clean Ta(110), ordered monolayer of the thiol C11H24OS (R-SH → RS* + ½ H2, R = 11-hydroxyundecyl), grafting density 5.21 molecules/nm², 2 per simulation cell by optB88-vdW on rev-vdW-DF2 geometries (remark: not checked against measurements) -> reaction energy per molecule (from the uncoated surface and the gas, negative if favourable) -3.91 eV
Sb-substituted InP (F-43m, 3.12% Sb occupancy on the P site, 6.1×10²⁰ cm⁻³), non-SOC calculation, ordered array of charge-neutral dopants, undoped r2SCAN+rVV10 cell parameters by LAK on r²SCAN geometries (remark: not checked against measurements) -> shift of the valence band edge on doping (aligned at the host's cores) 0.079 eV, spectral weight kept by the valence band edge 93 %, share of the valence band edge on Sb 9.2 %, shift of the conduction band edge on doping (aligned at the host's cores) 0.027 eV, spectral weight kept by the conduction band edge 96 %, share of the conduction band edge on Sb 0.8 %
amorphous Al₂O₃ (7.2 F nm⁻²), ligand transfer F* + Si(CH3)3(NMe2) → NMe2* + SiF(CH3)3, which hands NMe2 to a top Al atom (originally bonded to 2 O and 2 F), 1.11 nm² supercell by r²SCAN+rVV10 (remark: one patch of a glass that a learned potential made; the surface is metastable, as it has a lower form) -> length of the new N-Al bond in the product 1.76 Å
(101)-oriented alpha-cristobalite SiO₂ with a silanol number of 4.9 OH/nm2 (all single silanols), reaction Ge-O-H* + InMe3 → Ge-O-InMe2* + CH4 (next cycle's ligand exchange; following O-H* + GeCl4 → O-GeCl3* + HCl and then O-GeCl3* + H2O → O-GeCl2(OH)* + HCl and then O-GeCl2(OH)* + H2O → O-GeCl(OH)2* + HCl and then O-GeCl(OH)2* + H2O → O-Ge(OH)3* + HCl; the grafted Ge is bonded to one O of the surface), cell area 1.63 nm² by transition-state theory on rev-vdW-DF2//r²SCAN+rVV10 (remark: r2SCAN+rVV10 missed its lab check on barriers) -> log10 of the rate constant of crossing the barrier in s⁻¹ (from the adsorbed state, 300 °C) 8.2, log10 of the rate constant of crossing the barrier in s⁻¹ (from the adsorbed state, 400 °C) 8.9
the reaction Al(CH3)2Cl* → Al(CH3)Cl* + CH3* on Al-terminated Al3Ta(110) precovered with 8.6 CH3O per nm², 1.4 nm² cell by harmonic transition-state theory on r²SCAN+rVV10//rev-vdW-DF2 (remark: the same calculation in rev-vdW-DF2 missed its lab check on clean surfaces' barriers; the layer has a lower arrangement that the search missed; the surface itself rearranges; the layer rearranges into a higher form than its reference, and a lower one may exist; may be too fast, as any rise to the separated fragments isn't counted) -> log10 of the reaction probability per collision from the gas (300 °C, if the layer doesn't block it) -18.1
hydroxylated (1̄11) surface of monoclinic HfO₂ with 2.3 terminal and 2.3 bridging OH groups per nm², C atom (in C5HF6O2; bonded to O and 2 C; one of 2 alike) of reacted hexafluoroacetylacetone (enol) (split into C5HF6O2 (on Hf) and H (on O)), surface concentration Γ = 0.76 nm⁻² by r²SCAN ΔSCF on r²SCAN+rVV10 geometries (remark: not checked against measurements; other products may be lower) -> initial-state part of the C 1s shift (relative to C bonded to O and 2 C in gaseous Hhfac, a mean over 2 such atoms) -0.15 eV
m-zirconia, substitutional osmium impurity at the zirconium site, charge 0, spin 1, about C1 symmetry, nucleus: O with 1 Os at 2.04 Å and 2 Zr at 2.11 to 2.18 Å, 2.04 Å from the atom with the most spin by r²SCAN on HSE06 geometries (remark: in a test radical the isotropic part was over 25% off the all-electron value) -> isotropic ¹⁷O hyperfine coupling a -3.96 MHz, axial ¹⁷O hyperfine coupling b (A∥ = a + 2b) -4.81 MHz
P occupying a subsurface interstitial site under the tetragonal MoSi₂(110) surface with mixed Mo/Si termination, P: 1.9 at./nm², strongest-binding site 2.15–4.3 Å deep by RPBE on rescaled rev-vdW-DF2 geometries (remark: the same calculation in rev-vdW-DF2 missed its lab check on pure metals; metastable, as a structure with a displaced host atom lies over 1 eV lower) -> absorption energy (P taken from gaseous PH3 minus 3/2 H2, negative if exothermic) 5.42 eV, energy relative to P on the surface 6.77 eV
4H-silicon carbide, molybdenum at an interstitial site, 4H polytype, charge +2, spin 1, about Cs symmetry, nucleus: Si with 4 C at 1.77 to 2.07 Å and 1 Mo at 2.20 Å, 2.2 Å from the atom with the most spin by PBEsol on HSE06 geometries (remark: the ground state is unsure) -> net spin on the atom (in its Voronoi cell) 0.030 electrons
Ga-Zn-O in the amorphous phase (Ga:Zn at. ratio 1:1), Ga atom (neighbours O at 1.87, 1.88 and 1.90 Å; H at 1.54 Å; nearest metal Zn at 3.08 Å; 1.54 Å from the defect) at an O vacancy holding two H (charge 0; as two H on metals; the missing O was bonded to 2 Ga and 1 Zn; nearest metals Ga at 1.8 Å, Ga at 2.1 Å, Zn at 2.1 Å, Ga at 3.5 Å and Zn at 3.7 Å) by r2SCAN (remark: such values missed their lab check; a learned potential made the glass) -> quadrupole coupling C_Q of ⁷¹Ga 32.4 MHz, field-gradient asymmetry η 0.85
GaN (gallium nitride), cadmium-calcium pair (Cd_Ga–Ca_Ga), charge -1, spin 1/2, about Cs symmetry, nucleus: Ga with 4 N at 1.94 to 1.96 Å, 3.34 Å from the atom with the most spin by HSE06 (remark: the isotropic part lacks core polarization) -> principal ⁶⁹Ga hyperfine value (smallest in size) -6.47 MHz, principal ⁶⁹Ga hyperfine value (middle in size) -7.66 MHz, principal ⁶⁹Ga hyperfine value (largest in size) -8.08 MHz
non-polar orthorhombic (Pbcn) HfO2 with Ba on 3.12% of the cation sites and Ta on 6.25% of the cation sites, stress-free, one quasi-random Hf29Ta2BaO64 cell by r2SCAN (remark: not checked against measurements) -> shortest edge of the pseudocubic cell 4.919 Å, middle edge of the pseudocubic cell 5.228 Å, longest edge of the pseudocubic cell 5.738 Å
VSi₂ (vanadium disilicide) [P6₂22], B trapped at a vacancy of Si, B coordinated by 5 Si and 5 V by r2SCAN (remark: rough, from a coarse k-mesh) -> relaxation volume -6.0 Å³
In-Ga-O in the amorphous phase (In:Ga at. ratio 1:2), O atom (bonded to 2 In and 1 Ga; 3.54 Å from the defect) at interstitial H (charge +1; as a hydroxyl; nearest metals Ga at 2.3 Å, Ga at 2.7 Å, In at 2.7 Å, Ga at 2.8 Å and Ga at 2.9 Å) by HSE06 on r²SCAN geometries (remark: such values missed their lab check; a learned potential made the glass; includes a lasting rearrangement of the glass) -> quadrupole coupling C_Q of ¹⁷O 5.83 MHz
near-interface In_Si in a-SiO₂/a-InGaZnO₄ (model 2), z = 1.6 Å into a-SiO₂ (z = 0 at interface 1), bonding neighbors: 4 O by HSE06 (remark: one site in one model; shallow levels aren't counted) -> stable charge across the gap of amorphous InGaZnO4 -1 e
amorphous In-Ga-Zn oxide (In:Ga:Zn = 1:3:2), O atom (bonded to 3 Ga; 1.80 Å from the defect) at an O vacancy (charge 0; the missing O was bonded to 3 Ga; nearest metals Ga at 1.6 Å, Ga at 2.5 Å, Zn at 2.6 Å, Ga at 2.6 Å and Ga at 3.3 Å) by r2SCAN (remark: not checked against measurements; a learned potential made the glass; with the core hole its sign may differ) -> initial-state O 1s binding-energy shift (relative to its element's mean in the defect-free film) 0.44 eV, initial-state O 1s binding-energy shift (relative to the same atom without the defect) -0.57 eV
IrSi (iridium monosilicide) [Pnma], copper at an interstitial site by optB86b-vdW on r²SCAN geometries (remark: not checked against measurements) -> solution energy (against bulk Cu) 1.53 eV
Hf₀.₅Zr₀.₅O₂ (polar orthorhombic Pca2₁) doped with Sr on 3.12% of the cation sublattice and charge-balanced by vacancies on 1.56% of O sites, -3% biaxially strained (001) film, disorder represented by a single Zr₁₆Hf₁₅SrO₆₃ SQS, concerted polarization flip via Pbcm as the oxygens pass between cations from one side of their plane to the other by r²SCAN+rVV10 -> mean travel of the anions relative to the cations 0.667 Å, effective charge of an anion over its travel -1.94 e
TiN(001)/a-SiO₂/TiN(001) stack with 1.7 extra O atoms per nm², O atom (bonded to 2 Si at 1.61 to 1.66 Å with an angle of 134°; 2.6 Å from the defect's centre; 3.7 Å into the amorphous SiO2 from the electrode's outer plane) at an O vacancy (3.9 Å into the amorphous SiO2 from the electrode's outer plane) in a stack by PBEsol ΔSCF on r²SCAN geometries (remark: atoms' shifts narrowly missed their lab check; one small model of the interface) -> core-level O 1s binding-energy shift (relative to the same atom without the defect) -0.33 eV, initial-state part of the O 1s shift (relative to the same atom without the defect) -0.09 eV, final-state (screening) part of the O 1s shift (relative to the same atom without the defect) -0.24 eV
amorphous indium gallium zinc oxide with an atomic ratio of In:Ga:Zn = 1:1:2, Ga atom (bonded to 4 O; 3.07 Å from the defect) at an O vacancy with one H 2.1 Å away (charge -1; as H on metal; the missing O was bonded to 2 Ga and 1 Zn; the metals nearest to the vacant site are Ga at 1.4 Å, Ga at 1.4 Å, Zn at 2.1 Å, In at 3.1 Å and Zn at 3.1 Å) by r2SCAN (remark: not checked against measurements; a learned potential made the glass; metals trap two of the electrons, and in HSE06 such forms are almost never as stable as charge +1; without the cell's charged background, about 0.2 eV higher per unit of positive charge; with the core hole its sign may differ) -> initial-state Ga 1s binding-energy shift (relative to its element's mean in the defect-free film) 0.09 eV, initial-state Ga 1s binding-energy shift (relative to the same atom without the defect) 0.19 eV
Mg-on-Ga substitution near the Si₃N₄/polar GaN interfaces, at a depth of 3.2 Å in GaN, measured from interface 1 between its Ga face (0001) and Si₃N₄ by HSE06 (remark: one site in one model; shallow levels aren't counted) -> stable charge across the gap of GaN -1 e
underdense amorphous InGaZnO₄ of density 5.24 g/cm³, Zn atom (bonded to 3 O; to 4 O without the defect; 1.60 Å from the defect) at an O vacancy with one H 3.1 Å away (charge -1; as H on metal; the missing O was bonded to 1 In, 2 Ga and 1 Zn; the metals nearest to the vacant site are Zn at 1.6 Å, In at 2.0 Å, Ga at 2.3 Å, In at 3.2 Å and Ga at 3.4 Å) by r2SCAN (remark: not checked against measurements; a learned potential made the glass; it may ionize in a larger cell; metals trap two of the electrons, and in HSE06 such forms are almost never as stable as charge +1; without the cell's charged background, about 0.2 eV higher per unit of positive charge; with the core hole its sign may differ) -> initial-state Zn 1s binding-energy shift (relative to its element's mean in the defect-free film) 0.37 eV, initial-state Zn 1s binding-energy shift (relative to the same atom without the defect) 0.76 eV
sinoite (disilicon dinitride oxide), nitrogen-aluminum pair (N_O–Al_Si), most stable geometry for each charge state by HSE06 (remark: not checked against measurements) -> relaxation volume (charge 0) 10.3 Å³
AlN (aluminum nitride), nitrogen-scandium pair (Nᵢ–Sc_Al), charge 0, spin 1/2, about Cs symmetry, nucleus: Al with 4 N at 1.87 to 1.90 Å, 4.57 Å from the atom with the most spin, mean of 2 alike by r²SCAN on HSE06 geometries (remark: rough, as it's sensitive to the k-mesh; the isotropic part lacks core polarization) -> isotropic ²⁷Al hyperfine coupling a 5.15 MHz, axial ²⁷Al hyperfine coupling b (A∥ = a + 2b) 0.39 MHz
NO at the S site of a free-standing CdI2-type (1T) HfS₂ monolayer by r²SCAN+rVV10 (remark: a lower bound, as the guest's own compounds aren't counted; not checked against measurements) -> formation energy when neutral (Hf-rich, with N from N2 gas and O from O2 gas) -3.48 eV, formation energy when neutral (S-rich, with N from N2 gas and O from O2 gas) -0.87 eV
Ga-Zn-O in the amorphous phase (Ga:Zn at. ratio 5:1), Ga atom (with a share of the trapped electrons; neighbours O at 1.86, 1.94 and 1.94 Å; nearest metal Ga at 2.54 Å; 4.01 Å from the defect) at interstitial H (charge -1; as a hydroxyl; nearest metals Ga at 2.3 Å, Ga at 2.3 Å, Zn at 3.0 Å, Ga at 3.0 Å and Ga at 3.1 Å) by r²SCAN ΔSCF (remark: not checked against measurements; a learned potential made the glass; the structure isn't a minimum in HSE06; metals trap two of the electrons; without the cell's charged background, about 0.2 eV higher per unit of positive charge) -> core-level Ga 2p binding-energy shift (relative to its element's mean in the defect-free film) -0.29 eV
the gas-phase protolysis Al(CH3CH(CH3)O)(CH3)2 + CH3OH → Al(CH3CH(CH3)O)(CH3O)(CH3) + CH4 by transition-state theory with Eckart tunneling on PW6B95-D3(BJ)//ωB97X-D3(BJ) (remark: the same calculation in ωB97M-V missed its lab check on rates; overstated, as the saddle lies below the reactants) -> log10 of the rate constant in cm³ molecule⁻¹ s⁻¹ (100 °C, high-pressure limit) -14.0, log10 of the rate constant in cm³ molecule⁻¹ s⁻¹ (200 °C, high-pressure limit) -14.3, log10 of the rate constant in cm³ molecule⁻¹ s⁻¹ (300 °C, high-pressure limit) -14.4, log10 of the rate constant in cm³ molecule⁻¹ s⁻¹ (400 °C, high-pressure limit) -14.5
clean Rh(111), ordered monolayer of the phosphonic acid C2H7O3P (R-PO(OH)2 → RPO3H* + ½ H2, R = ethyl), grafting density 4.02 molecules/nm², 1 per simulation cell by rev-vdW-DF2 (remark: not checked against measurements) -> reaction energy per molecule (from the uncoated surface and the gas, negative if favourable) -1.62 eV, reaction energy per area (from the uncoated surface and the gas, negative if favourable) -6.5 eV/nm², work function of the uncoated surface 5.45 eV
nitrogen vacancy near the Al₂O₃/Al₀.₂₅Ga₀.₇₅N(0001) interface, at a depth of 4.0 Å in Al₀.₂₅Ga₀.₇₅N, measured from interface 1 between its Ga face (0001) and Al₂O₃ by HISS (remark: one site in one model; shallow levels aren't counted) -> stable charge with the Fermi level at the VBM of Al0.25Ga0.75N 3 e, stable charge with the Fermi level at the CBM of Al0.25Ga0.75N -1 e
free-standing graphene with a four-atom hole (one C and its three neighbours), 68 sheet atoms per periodic cell by r²SCAN+rVV10 (remark: the spin state depends on the k-mesh) -> net spin moment 1 μB
inward diffusion of C at the TiN(100) surface, starting at the energetically preferred surface site and ending at the preferred site in the first 2.15 Å below the surface, 1.4 C atoms/nm² by RPBE on rescaled rev-vdW-DF2 geometries (remark: not checked against measurements; run without spin, though it may be magnetic) -> overall barrier (without zero-point energy) 0.03 eV
macedonite (lead titanate), substitutional rhenium impurity at the titanium site by HSE06 -> highest stable charge 3 e, lowest stable charge 0.00 e